Calculated properties

compound, symmetry, method, remark, me* [m_0]
Sb8S6TeSe5, Pm, DFT (r2SCAN), -, 0.28
GaVC2, "P63mc, #186", DFT (LDA), -, 0.65
SnGe2Si9, "Cm, #8", DFT (r2SCAN), -, 0.27
Bi4Sb4Te11Se, "Pm, #6", r2SCAN+D3(BJ), doubtful: the gap is so narrow that the bands may be inverted, 0.24
Mg5CdSSe2Te3, "Cm, #8", DFT-PBE, -, 0.20
ZnCd3S3Se, Cm, GLLB-SC, -, 0.16
GeSn2SiO8, "P2/m, #10", DFT (r2SCAN), -, 0.26
Sc2GaBAl4N8, "I-4m2, #119", DFT-PBEsol, -, 0.58